Simulation summary

Crystal, Symmetry, Case, Functional, Result
MnP-type nickel monosilicide, -, at 1.5 GPa, PBE, DOS within ~0.2 eV of E_F 0.256 states/eV per atom
monoclinic FeCr2S2Se2, "C2/m, monoclinic", +1.6% biaxial strain in the (001) plane, vdW-DF-C09, DOS within ~0.2 eV of E_F 0.543 states/eV per atom; spin polarization near E_F 86.86 %; maximum site-projected spin moment 3.053 Bohr magnetons